Calculated properties

| Formula | Space group | Theory | ion-clamped dielectric constant | Optical index n | Optical anisotropy Δn | Below-gap reflectance | Electronic contribution to the polarizability [Å³ per formula unit] |
|---|---|---|---|---|---|---|---|
| Hf2Pt2AlSb | I-42d | HSE | 14.3 | 3.78 | 0.021 | 0.338 | 23.9 |